Computed values

1. adsorbate-free Ir(111), surface Ir atom (bonded to 9 Ir, and to W of the adsorbate; level with the adsorbate-free surface's top heavy atom) beside intact adsorbed WOCl4, coverage 0.98 per nm²: RPBE ΔSCF on r2SCAN+rVV10 geometries (remark: its lab check passed, but had no case like this; partly dissociated, with a bond stretched by over 18%; at best metastable, as a reacted form is lower) binding energy of the Ir 4f7/2 photoemission line (zero at the Fermi level, calibrated using one measured line) 60.54 eV, Ir 4f7/2 core-level shift with respect to the substrate line -0.27 eV